Calculations on polar orthorhombic (Pca21) ZrO<sub>2</sub> with Ba on 6.25% of the cation sites and Ta on 12.5% of the cation sites (zero stress, one Zr<sub>26</sub>Ta<sub>4</sub>Ba<sub>2</sub>O<sub>64</sub> special quasirandom structure (SQS)) with r2SCAN+rVV10 (remark: not checked against measurements) yield a polycrystalline bulk modulus in the Hill approximation of 178 GPa and a shear modulus (Voigt–Reuss–Hill average) of 94 GPa.

With r2SCAN meta-GGA, we obtain for polar Pca2₁ ZrO<sub>2</sub> containing Ho on 12.5% of cation sites together with compensating O-site vacancies on 3.12% of O sites (zero stress, one Zr<sub>28</sub>Ho<sub>4</sub>O<sub>62</sub> special quasirandom structure (SQS)) (remark: not checked against measurements; a more distorted form of the stress-free polar phase is lower) a polycrystalline bulk modulus in the Hill approximation of 201 GPa and a shear modulus (Voigt–Reuss–Hill average) of 89 GPa.

With r2SCAN+rVV10, we obtain for monoclinic (P21/c) Hf<sub>0.5</sub>Zr<sub>0.5</sub>O<sub>2</sub> with Al on 6.25% of cation sites and F on 3.12% of anion sites (zero stress, one Hf<sub>15</sub>Zr<sub>15</sub>Al<sub>2</sub>O<sub>62</sub>F<sub>2</sub> special quasirandom structure (SQS)) (remark: not checked against measurements) a polycrystalline bulk modulus in the Hill approximation of 206 GPa and a shear modulus (Voigt–Reuss–Hill average) of 89 GPa.

Calculations on polar Pca2₁ Hf<sub>0.75</sub>Zr<sub>0.25</sub>O<sub>2</sub> containing Ba on 6.25% of cation sites together with compensating O-site vacancies on 3.12% of O sites (zero stress, one Hf<sub>23</sub>Zr<sub>7</sub>Ba<sub>2</sub>O<sub>62</sub> special quasirandom structure (SQS)) with r2SCAN+rVV10 (remark: not checked against measurements) yield a polycrystalline bulk modulus in the Hill approximation of 191 GPa and a shear modulus (Voigt–Reuss–Hill average) of 101 GPa.

Calculations on polar Pca2₁ HfO<sub>2</sub> containing Ho on 12.5% of cation sites together with compensating O-site vacancies on 3.12% of O sites (zero stress, one Hf<sub>28</sub>Ho<sub>4</sub>O<sub>62</sub> special quasirandom structure (SQS)) with r2SCAN meta-GGA (remark: not checked against measurements) yield a polycrystalline bulk modulus in the Hill approximation of 207 GPa and a shear modulus (Voigt–Reuss–Hill average) of 94 GPa.

Calculations on polar orthorhombic (Pca21) Hf<sub>0.5</sub>Zr<sub>0.5</sub>O<sub>2</sub> with Sc on 9.38% of the cation sites and V on 9.38% of the cation sites (zero stress, one Hf<sub>13</sub>Zr<sub>13</sub>Sc<sub>3</sub>V<sub>3</sub>O<sub>64</sub> special quasirandom structure (SQS)) with r2SCAN+rVV10 (remark: not checked against measurements; uncertain, as one strain is very soft) yield a polycrystalline bulk modulus in the Hill approximation of 164 GPa and a shear modulus (Voigt–Reuss–Hill average) of 68 GPa.

With r2SCAN meta-GGA, we obtain for Hf<sub>0.75</sub>Zr<sub>0.25</sub>O<sub>2</sub>:Si (Pca2₁, Si on 3.12% of cation sites) (zero stress, one Hf<sub>23</sub>Zr<sub>8</sub>SiO<sub>64</sub> special quasirandom structure (SQS)) (remark: not checked against measurements) a polycrystalline bulk modulus in the Hill approximation of 192 GPa and a shear modulus (Voigt–Reuss–Hill average) of 100 GPa.

With HSE06 hybrid DFT, we obtain for HfO<sub>2</sub>:N,H in the polar Pca21 orthorhombic phase, 1.56% N and 1.56% H anion-site substitution (fully relaxed Hf<sub>32</sub>O<sub>62</sub>NH supercell) (remark: not checked against measurements) a polycrystalline bulk modulus in the Hill approximation of 223 GPa and a shear modulus (Voigt–Reuss–Hill average) of 118 GPa.

With r2SCAN meta-GGA, we obtain for La,F-codoped polar orthorhombic Hf<sub>0.5</sub>Zr<sub>0.5</sub>O<sub>2</sub> (Pca2₁) with La on 12.5% of cation sites and F on 6.25% of anion sites (zero stress, one Hf<sub>14</sub>Zr<sub>14</sub>La<sub>4</sub>O<sub>60</sub>F<sub>4</sub> special quasirandom structure (SQS)) (remark: not checked against measurements) a polycrystalline bulk modulus in the Hill approximation of 187 GPa and a shear modulus (Voigt–Reuss–Hill average) of 90 GPa.

With r2SCAN+rVV10, we obtain for La/Mo co-doped tetragonal HfO<sub>2</sub> (P42/nmc) with 12.5% La and 6.25% Mo on the cation sites (zero stress, one Hf<sub>26</sub>La<sub>4</sub>Mo<sub>2</sub>O<sub>64</sub> special quasirandom structure (SQS)) (remark: not checked against measurements; the tetragonal cell is distorted, and is tetragonal only on average) a polycrystalline bulk modulus in the Hill approximation of 187 GPa and a shear modulus (Voigt–Reuss–Hill average) of 60 GPa.

With DFT (PBEsol), we obtain for Al,H-codoped polar orthorhombic HfO<sub>2</sub> (Pca2₁) with Al on 3.12% of cation sites and H on 1.56% of anion sites (zero stress, one Hf<sub>31</sub>AlO<sub>63</sub>H special quasirandom structure (SQS)) (remark: not checked against measurements) a polycrystalline bulk modulus in the Hill approximation of 213 GPa and a shear modulus (Voigt–Reuss–Hill average) of 110 GPa.

Calculations on polar Pca2₁ Hf<sub>0.5</sub>Zr<sub>0.5</sub>O<sub>2</sub> containing Na on 6.25% of cation sites together with compensating O-site vacancies on 4.69% of O sites (zero stress, one Hf<sub>15</sub>Zr<sub>15</sub>Na<sub>2</sub>O<sub>61</sub> special quasirandom structure (SQS)) with DFT (PBEsol) (remark: not checked against measurements) yield a polycrystalline bulk modulus in the Hill approximation of 189 GPa and a shear modulus (Voigt–Reuss–Hill average) of 81 GPa.

With r2SCAN+rVV10, we obtain for aluminum and gadolinium co-doped monoclinic Hf<sub>0.5</sub>Zr<sub>0.5</sub>O<sub>2</sub> (P21/c) on 3.12% and 3.12% of cation sites respectively, with 1.56% of O sites vacant for charge compensation (zero stress, one Hf<sub>15</sub>Zr<sub>15</sub>AlGdO<sub>63</sub> special quasirandom structure (SQS)) (remark: not checked against measurements) a polycrystalline bulk modulus in the Hill approximation of 183 GPa and a shear modulus (Voigt–Reuss–Hill average) of 97 GPa.

Calculations on polar orthorhombic (Pca21) ZrO2 with La on 6.25% of the cation sites and Cl on 3.12% of the anion sites (stress-free, one quasi-random Zr30La2O62Cl2 cell) with r2SCAN meta-GGA (remark: not checked against measurements) yield a polycrystalline bulk modulus in the Hill approximation of 178 GPa and a shear modulus (Voigt–Reuss–Hill average) of 94 GPa.

Calculations on Y,F-codoped polar orthorhombic Hf<sub>0.5</sub>Zr<sub>0.5</sub>O<sub>2</sub> (Pca2₁) with Y on 3.12% of cation sites and F on 1.56% of anion sites (zero stress, one Zr<sub>16</sub>Hf<sub>15</sub>YO<sub>63</sub>F special quasirandom structure (SQS)) with DFT-LDA (remark: not checked against measurements) yield a polycrystalline bulk modulus in the Hill approximation of 229 GPa and a shear modulus (Voigt–Reuss–Hill average) of 113 GPa.

Calculations on Hf<sub>0.5</sub>Zr<sub>0.5</sub>O<sub>2</sub>:Sr,W (3.12 and 3.12 cat%, respectively) in the monoclinic P21/c phase (zero stress, one Hf<sub>15</sub>Zr<sub>15</sub>SrWO<sub>64</sub> special quasirandom structure (SQS)) with r2SCAN+rVV10 (remark: not checked against measurements) yield a polycrystalline bulk modulus in the Hill approximation of 166 GPa and a shear modulus (Voigt–Reuss–Hill average) of 95 GPa.

Calculations on tetragonal (P42/nmc) Hf<sub>0.5</sub>Zr<sub>0.5</sub>O<sub>2</sub>:La,H with La at a cation-site fraction of 3.12% and H at an anion-site fraction of 1.56% (zero stress, one Zr<sub>16</sub>Hf<sub>15</sub>LaO<sub>63</sub>H special quasirandom structure (SQS)) with r2SCAN+rVV10 (remark: not checked against measurements) yield a polycrystalline bulk modulus in the Hill approximation of 193 GPa and a shear modulus (Voigt–Reuss–Hill average) of 64 GPa.

Calculations on polar Pca2₁ Hf<sub>0.25</sub>Zr<sub>0.75</sub>O<sub>2</sub> containing Y on 6.25% of cation sites together with compensating O-site vacancies on 1.56% of O sites (zero stress, one Zr<sub>23</sub>Hf<sub>7</sub>Y<sub>2</sub>O<sub>63</sub> special quasirandom structure (SQS)) with r2SCAN+rVV10 (remark: not checked against measurements) yield a polycrystalline bulk modulus in the Hill approximation of 210 GPa and a shear modulus (Voigt–Reuss–Hill average) of 103 GPa.

Calculations on polar orthorhombic (Pca21) ZrO2 with Mg on 6.25% of the cation sites and Ta on 12.5% of the cation sites (stress-free, one quasi-random Zr26Ta4Mg2O64 cell) with HSE06 hybrid DFT (remark: not checked against measurements) yield a polycrystalline bulk modulus in the Hill approximation of 185 GPa and a shear modulus (Voigt–Reuss–Hill average) of 100 GPa.

With r2SCAN+rVV10, we obtain for Ca/Ta co-doped tetragonal Hf<sub>0.5</sub>Zr<sub>0.5</sub>O<sub>2</sub> (P42/nmc) with 6.25% Ca and 12.5% Ta on the cation sites (zero stress, one Hf<sub>13</sub>Zr<sub>13</sub>Ta<sub>4</sub>Ca<sub>2</sub>O<sub>64</sub> special quasirandom structure (SQS)) (remark: not checked against measurements; the tetragonal cell is distorted, and is tetragonal only on average) a polycrystalline bulk modulus in the Hill approximation of 136 GPa and a shear modulus (Voigt–Reuss–Hill average) of 51 GPa.

Calculations on polar orthorhombic (Pca21) HfO<sub>2</sub> with Sr on 3.12% of the cation sites and W on 3.12% of the cation sites (zero stress, one Hf<sub>30</sub>SrWO<sub>64</sub> special quasirandom structure (SQS)) with r2SCAN+rVV10 (remark: not checked against measurements) yield a polycrystalline bulk modulus in the Hill approximation of 211 GPa and a shear modulus (Voigt–Reuss–Hill average) of 113 GPa.

With r2SCAN meta-GGA, we obtain for Y,F-codoped polar orthorhombic HfO<sub>2</sub> (Pca2₁) with Y on 3.12% of cation sites and F on 1.56% of anion sites (zero stress, one Hf<sub>31</sub>YO<sub>63</sub>F special quasirandom structure (SQS)) (remark: not checked against measurements) a polycrystalline bulk modulus in the Hill approximation of 219 GPa and a shear modulus (Voigt–Reuss–Hill average) of 116 GPa.